r2SCAN run on Y3O (space group P6322), on the lattice of Sc3O finished: density of states within about 0.2 eV of the Fermi level = 0.999 states/eV per atom
AM05 run on AgBC4P4 (space group P-43m) finished: mean electron mass = 1.90 m_e
PET-MAD-S 1.6 (machine-learned potential) run on tetragonal CsNa₂BN₂ (space group I4/mmm) finished: elastic constant C44 = 20.53 GPa, Poisson's ratio (Hill average) = 0.260, longitudinal speed of sound in a polycrystal = 4.557 km/s, transverse speed of sound in a polycrystal = 2.595 km/s, elastic Debye temperature = 337.3 K
PBEsol run on BaLuTe2 (space group R-3m) finished: phonon-limited resistivity at 300 K = 24.4 μΩ cm
SOGGA11 run on orthorhombic CdHgS₂ (space group Pmc2₁) finished: highest zone-centre vibration of the computed cell = 257.4 cm⁻¹
BEEF-vdW run on tetragonal LiAgGa₂Te₄ (space group I-42m) finished: shear modulus (Hill average) = 14.27 GPa, Young's modulus (Hill average) = 37.22 GPa, elastic constant C11 = 43.84 GPa, elastic constant C12 = 27.70 GPa, elastic constant C13 = 24.19 GPa
r2SCAN run on rhombohedral GeSi₃ (space group R-3) finished: lattice constant a = 9.506 Å, lattice constant c = 5.803 Å, density = 3.442 g/cm³, mean distance to the nearest neighbour = 2.345 Å, shortest distance from Ge to its first shell of neighbours = 2.431 Å, longest distance from Ge to its first shell of neighbours = 2.446 Å
r2SCAN+D3(BJ)-ATM run on monoclinic Zr₃Nb₃C₄ (space group C2) finished: energy of formation = -0.69 eV/atom
HSE06 run on rhombohedral Pt₂NiAl₃ (space group R3m), (11-20) in-plane biaxial strain of -0.5% finished: density of states within about 0.2 eV of the Fermi level = 0.349 states/eV per atom, energy relative to the unstrained cell = 0.173 meV/atom, mean in-plane stress, positive in tension = -0.288 GPa
PBEsol run on LiYTe2 (space group P-3m1) finished: mean electron mass = 0.41 m_e
PBEsol run on tetragonal GaVO₄ (space group I-4) finished: shear modulus (Hill average) = 8.00 GPa, Young's modulus (Hill average) = 18.46 GPa, elastic constant C11 = 31.36 GPa, elastic constant C12 = -15.89 GPa, elastic constant C13 = 5.93 GPa
MACE-MPA-0 (machine-learned potential) run on monoclinic Sc₃Se₂S₂ (space group C2/m), (001) in-plane biaxial strain of +1% (remark: without LO-TO splitting) finished: top optical phonon = 273 cm-1
PBEsol run on GdCuO2 (space group P63/mmc), -2% biaxial strain in the (0001) plane finished: lattice constant a = 3.518 Å, lattice constant c = 11.41 Å, density = 6.865 g/cm³, mean distance to the nearest neighbour = 1.920 Å, shortest distance from O to its first shell of neighbours = 1.797 Å, longest distance from O to its first shell of neighbours = 1.797 Å
r2SCAN run on monoclinic Ca₃Al₂As₄ (space group C2/c) (remark: without LO-TO splitting) finished: top optical phonon = 368 cm-1
r2SCAN+rVV10 run on ZrSn3Te8 (space group R-3m) (remark: doubtful: it includes the strain energy of another functional's geometry) finished: energy of formation = -0.33 eV/atom
rev-vdW-DF2 run on HfTeSe (space group C2/m) finished: volume = 27.6 Å³/atom